{"compound": "InAl3P2As2", "space_group": "P1", "system": "neutral P-on-Al antisite (site 3 of 3), 32-atom cell, from the pure elements", "method": "DFT (r2SCAN)", "energy of formation [eV]": 3.27}